First-principles data

crystal  symmetry  method  remark  result
MgZn3S4  P-4m2  WC  doubtful: it includes the strain energy of another functional's geometry  formation energy per atom -0.97 eV atom⁻¹
RbIF6  R-3m  DFT (LDA)  -  average ε<sub>∞</sub> 2.368; long-wavelength index of refraction (isotropic average) 1.539; birefringence Δn (n<sub>e</sub> − n<sub>o</sub>) 0.034